Simulation summary

HSE run on SrZnGe2O6 (Cm) finished: V/N = 13 Å^3/atom